Computed values

formula	symmetry	case	observed	functional	remark	calculated band gap [eV]
C22H18O2	P-1	at 1 GPa	-	DD-r²SCANH	-	4.32
Ga5AsSb4	I-4	-0.75% biaxial strain in the (110) plane	unstrained GaAs0.2Sb0.8 (alloy, F-43m): band gap 0.68 eV (polycrystal, 300 K, optical)	PBEsol	doubtful: the gap is so narrow that the bands may be crossed or inverted	0.09
orthorhombic perovskite bismuth indate	Pna2_1	+0.75% (100) biaxial strain	-	mBJ	-	3.98
Ca2SnO4	Pbam	-	band gap 5.05 eV	PBEsol	-	2.89
rhombohedral Bi2ScKO6	R3	R3 ordering, 100% unlike pairs	-	PBEsol	-	0.48
Pb4STe3	P4/mmm	+1% uniaxial strain along [001]	-	WC	-	0.21
monoclinic AlGaInSb3	Cm	under uniaxial strain of +1.5% in the [001] direction	-	GW (G0W0 from r²SCAN)	-	1.07
tetragonal Al3PtRu2	P4/mmm	-	-	PBEsol	-	0.00
cubic AlCoMn2	F-43m	+0.75% (110) biaxial strain	-	HSE06	-	0.00
Sn3Si	Imm2	-	-	LDA	-	0.00
trigonal MoWSn2Se8	P3m1	+2.25% [0001]/[1-100] shear strain	-	r²SCAN+rVV10	-	0.00
tetragonal CuLi2Cl3	I4/mmm	-	-	LDA	-	1.02
orthorhombic PbTl2BeTe4	Fmm2	-	-	HSEsol	-	0.00
F	Cmce	-	-	LDA	-	2.04
monoclinic tetrabromogermane (GeBr4)	C2/c	-	-	HSE06+D3	-	4.41
monoclinic SnVSe2Te2	P2/m	-	-	HSE06+D3(BJ)	not the ground state	0.00